[HISS] monoclinic hafnia, Tc atom occupying a Hf lattice site, total magnetic moment 1 μB for q = +2 and 2 μB for q = +1 (remark: this method missed its lab check): transition level above valence band (+2/+1) = 1.15 eV, transition level below conduction band (+2/+1) = 5.43 eV
[HISS] 4H-silicon carbide, Be substituting for C (Be_C), at the k site of C, total magnetic moment 1 μ_B for q = +3 and 0 μ_B for q = +2 (remark: it has rearranged away from the named sites; this method missed its lab check): transition level above valence band (+3/+2) = 1.12 eV, transition level below conduction band (+3/+2) = 2.56 eV
[rev-vdW-DF2] free-standing 2H-MoS2 monolayer with an adsorbed Bi atom (remark: such values missed their lab check): transition level above valence band (+1/0) = 0.63 eV, transition level below conduction band (+1/0) = 1.10 eV, transition level relative to the vacuum level (+1/0) = -5.53 eV, transition level above valence band (0/-1) = 1.78 eV, transition level below conduction band (0/-1) = -0.05 eV, transition level relative to the vacuum level (0/-1) = -4.38 eV